TASK gives a regular Ge-Ge bond with added H near the GeO2/Ge(001) interface (model 2) (0.0 Å into the Ge from interface 1) (remark: one site in one model; shallow levels aren't counted; the passivant doesn't stay bonded at the defect) a thermodynamically stable charge state with the Fermi level at the Ge valence band maximum of 1 e and a defect charge state with the Fermi level at the Ge conduction band edge of -1 e.